Simulation summary

With r²SCANh, we obtain for GeS₂O₈ in C2/m a theoretical largest gap near EF of 5.461 eV and a theoretical E_gap (HOMO-LUMO) of 5.461 eV.
Calculations on Sb substituting for Sn (site 1 of 3) in Pb4Sn3S5Se2 in Cm (1 in 9) with PBEsol yield a ΔE_sub of 0.96 eV.
Calculations on CoPd₂ in C2/m with PBEsol (remark: without LO-TO splitting) yield a highest phonon wavenumber at q = 0 (without LO–TO splitting) of 265 cm⁻¹.
Calculations on Ba₄P₂O in Cmce with HISS+SOC yield a theoretical lowest direct band-gap energy E_dir of 1.833 eV.
Calculations on AlIn3Cu2 in Fmm2 with r²SCAN+D3(BJ) yield an average DOS within approximately ±0.4 eV of the Fermi level of 0.343 states/eV per atom.
Calculations on the (11-20) surface of Mo2CSi in P-6m2 (5.9 Å film) with r2SCAN yield an average DOS within approximately ±0.2 eV of the Fermi level of 0.471 states/eV per atom.
With HSE06, we obtain for a neutral lanthanum antisite on the copper site (4-fold site) in La₂AgCu₃Al₄ in P4̄m2 (30-atom cell, from the pure elements) (remark: doubtful: it includes the strain energy of another functional's geometry) an energy of formation of 1.16 eV.
Calculations on a neutral vacancy on the selenium sublattice in a sheet of Zr₂TiSe₆ (36-atom cell, from the pure elements) with HSE06 (remark: doubtful: it includes the strain energy of another functional's geometry) yield an energy of formation of 2.70 eV.
Calculations on Co₇Pt₆ in R3̄m with MACE-MPA-0 (machine-learned potential) yield a Voigt–Reuss–Hill shear modulus of 52.88 GPa, a Young's modulus (Voigt–Reuss–Hill average) of 147.8 GPa, a C11 of 325.3 GPa, a C12 of 213.4 GPa, a C13 of 172.2 GPa and a C33 of 388.4 GPa.
Calculations on the (0001) surface plane of Rh₃Pt in P6₃/mmc (8.8 Å film) with r2SCAN yield an average DOS within approximately ±0.2 eV of the Fermi level of 2.037 states/eV per atom.
Calculations on As₉Se₂S₄ in P1̄ with vdW-DF-C09 (remark: doubtful: it includes the strain energy of another functional's geometry) yield an enthalpy of formation of -0.15 eV atom⁻¹.
Calculations on a neutral Ti vacancy (next to 8 Ti) in Ti3Ir in Fm-3m (32-atom cell) with r2SCAN yield an average DOS within approximately ±0.4 eV of the Fermi level of 1.389 states/eV per atom.
Calculations on a neutral vacancy on the ruthenium sublattice (next to 2 Rh and 10 Ru) in Ru₅Rh in R32 (24-atom cell) with PBEsol yield an average DOS within approximately ±0.4 eV of the Fermi level of 0.950 states/eV per atom.
Calculations on TiIr₂Co₃Al₂ in P4̄m2 with LDA yield an average DOS within approximately ±0.4 eV of the Fermi level of 0.892 states/eV per atom, a spin polarization around the Fermi energy of -45.82 % and a maximum local spin moment of 1.486 μ_B.
With PBEsol, we obtain for tin substituting for arsenic in Sc₂PAs in P4/mmm (1 in 8) a ΔE_sub of 2.53 eV.
With r2SCAN, we obtain for indium substituting for aluminum in LaPd₂Al₃ in P6/mmm (11.1% In) a cell length a of 5.521 angstrom, a lattice parameter c of 4.289 angstrom, a mean dopant–neighbour distance over the 8 closest atoms of 2.810 angstrom and a relative change in mean atomic volume of 2.084 %.
With r2SCAN, we obtain for a neutral vacancy on the copper sublattice (site 2 of 3) in LaNi₆Cu₆ in C2/m (26-atom cell) an average displacement of first-nearest-neighbor atoms away from the defect site of -0.014 angstrom and a maximum host-atom displacement of 0.255 angstrom.
With HSE06, we obtain for a neutral vacancy on the lanthanum sublattice (site 1 of 2) in LaZnAl in Imm2 (24-atom cell) (remark: doubtful: the average over energy may be far from the value at the Fermi level itself, and can even change the other way) an average DOS within approximately ±0.4 eV of the Fermi level of 0.396 states/eV per atom.
Calculations on platinum substituting for gallium in zinc-blende GaSb in F4̄3m (1 in 16) with r2SCAN yield a cell length a of 6.119 angstrom, a mean dopant–neighbour distance over the 4 closest atoms of 2.568 angstrom and a relative change in mean atomic volume of -0.524 %.
Calculations on ScBi₂SbSe₆ in Cm with r2SCAN yield an electron effective mass of 0.29 m₀.
Calculations on the (101̄0) surface plane of MnNi₅ in P6̄2m (3.7 Å film) with HSE06 yield an average DOS within approximately ±0.2 eV of the Fermi level of 0.234 states/eV per atom, a spin polarization around the Fermi energy of 8.38 % and a maximum local spin moment of 3.995 μ_B.
Calculations on bismuth substituting for tin in Mg₇InSn₂ in I4/mmm (10% Bi) with r2SCAN yield a cell length a of 4.815 angstrom, a lattice parameter c of 21.19 angstrom, a mean dopant–neighbour distance over the 8 closest atoms of 3.039 angstrom and a relative change in mean atomic volume of 0.845 %.
Calculations on AuSb₂S₂ in P2₁/m with HSE06 yield a theoretical electronic band gap of 0.00 eV.
With SevenNet-l3i5 (machine-learned potential), we obtain for neutral oxygen at an interstitial site in KRhTe₂ in R3̄m (28-atom cell, from the pure elements) an energy of formation of -1.67 eV.
With HLE16, we obtain for silicon substituting for gallium (site 3 of 3) in InGa₅As₆ in P4̄m2 (1 in 20) a theoretical largest gap near EF of 0.396 eV and a theoretical E_gap (HOMO-LUMO) of 0.000 eV.
With WC, we obtain for a thin (100)-oriented layer of Ba₂OHI (about 12 Å thick (on the ordered crystal's own axes), with Sr for the outermost Ba) an IP of 4.68 eV.
With optPBE-vdW, we obtain for a neutral vacancy on the indium sublattice (site 1 of 2) in CaIn₂SnO₆ in R3 (30-atom cell, from the pure elements) (remark: doubtful: it includes the strain energy of another functional's geometry) an energy of formation of 8.21 eV.
Calculations on Hf₃GeO₈ in P2/m with HSE06 yield a cell length a of 4.720 angstrom, a lattice parameter b of 3.156 angstrom and a lattice parameter c of 9.474 angstrom.
Calculations on the (001) surface plane of RbAuBr₄ in P2₁/c (17.5 Å film) with PBEsol yield an electron affinity (EA) of 5.23 eV.
With r2SCAN, we obtain for the (100) surface plane of ZrMoSi in Pnma (13.9 Å film) a work function of 3.01 eV.
With PBEsol, we obtain for A15 Nb3Sn in Pm-3n an average DOS within approximately ±0.4 eV of the Fermi level of 1.168 states/eV per atom.
Calculations on Cd₂Ga₈P₈SeS in Pm with HSE06 yield a ρ_calc of 4.416 g/cm3, an average distance from each atom to its closest neighbor of 2.383 angstrom, a cell length a of 6.757 angstrom, a lattice parameter b of 3.903 angstrom, a lattice parameter c of 16.43 angstrom and an interaxial angle β in the conventional cell of 97.87 deg.